Computed values

L12 Ni3Sn (Pm-3m), Zr substituting for Ni, 1 in 24
functional: mBEEF
near-Fermi-level density of states (DOS, window half-width ≈ 0.4 eV): 0.644 states/eV per atom

tetragonal PtPd<sub>6</sub>Cu (P4/mmm), neutral Cu antisite on the Pt site (CuPt), cell size N<sub>atoms</sub> = 32
functional: DFT (PBEsol)
near-Fermi-level density of states (DOS, window half-width ≈ 0.4 eV): 1.382 states/eV per atom

tetragonal Sr<sub>2</sub>AgAuBi<sub>2</sub> (P-4m2)
functional: DFT (r2SCAN)
incompressibility: 46 GPa

Bi3InS6 (Cm)
functional: HSE06+D3(BJ)
computed largest energy gap near the Fermi level: 1.462 eV
computed HOMO-LUMO gap: 1.462 eV